Simulation summary

1. BrOTl (Pmmn, No. 59): rev-vdW-DF2 G_VRH 13.95 GPa, modulus of elasticity (Hill average) 36.02 GPa, polycrystalline Poisson's ratio ν (Hill average) 0.291
2. Ir7Sn (Fm-3m), on the lattice of Pt7Sn: PET-OMat-S (machine-learned potential) G_VRH 122.7 GPa, modulus of elasticity (Hill average) 308.4 GPa, c11 345.0 GPa, c12 145.2 GPa, c44 140.7 GPa, polycrystalline Poisson's ratio ν (Hill average) 0.257